{"formula": "Heusler TiFe2Al", "xc": "DFT-LDA", "remark": "doubtful: it includes the strain energy of another functional's geometry", "E_f [eV/atom]": -0.54}
{"formula": "Al4N3As", "sg": "Pmm2, No. 25", "case": "lattice parameters set to Ga4N3As values", "xc": "r²SCAN+SOC", "density of states N(E) averaged over approximately EF ± 0.2 eV [states/eV per atom]": 0.086}